Calculated properties

A surface Zr atom (bonded to 6 O; 1.4 Å below the adsorbate-free surface's top heavy atom) beside intact adsorbed NH3 on hydroxylated monoclinic ZrO2(-111), with 4.5 bridging OH per nm² (coverage 0.75 per nm²) was studied in HSE06 ΔSCF on r2SCAN+rVV10 geometries (remark: its lab check passed, but had no case like this; its calibration, in a metal, may not carry over; a bond of the surface opens; less sure for a transition metal in a compound), where its binding energy E_b of the zirconium 3d5/2 level with respect to the vacuum level of the surface without adsorbates (calibrated to one measured line) equals 186.51 eV.